Q: What does r2SCAN+SOC give for V2Ir3Ga (P4/mmm)?
A: The formation energy per atom is -0.5 eV atom⁻¹.

Task: estimate the SevenNet-0 (machine-learned potential) result for rhombohedral Sn2AsS (R-3m).
Answer: formation energy per atom -0.2 eV atom⁻¹